DFT results

La$_{4}$O$_{4}$BrClI$_{2}$ (space group I4mm, no. 107) by MS2 (remark: doubtful: it includes the strain energy of another functional's geometry) -> La$_{2}$O$_{2}$ClI–La$_{2}$O$_{2}$BrI mixing energy (P4mm endmembers as reference) 2.961 meV per atom